Simulation summary

NiAl3 in Pmmm / HSE06 / DOS within ~0.2 eV of E$_F$ 0.303 states/eV per atom / mean Fermi velocity ⟨v$_F$⟩ 9.802 10⁵ m/s